Simulation summary

We ran PBEsol+DMFT on Ta2NbC3 (Immm) and found that its theoretical bandgap is 0.0 eV.
We ran LDA on Mg3GeSe4 (I-42m) and found that its theoretical bandgap is 1.2 eV.
We ran LAK on Ba2SrWO6 (I4/m) and found that its theoretical bandgap is 3.4 eV.
When Ga2Sb4N3As3 (Pmm2) (on the lattice of Ga2Al4N3As3) is calculated with HSE06, the theoretical bandgap is 0.0 eV.